First-principles data

Ti2PbCaO5S (#38) | HSE06 | calculated band gap E_g: 2.92 eV